Computed values

Calculations on InMg5 (space group P4/mmm) with PET-OMAD-S (machine-learned potential) yield a formation energy of -0.04 eV/atom.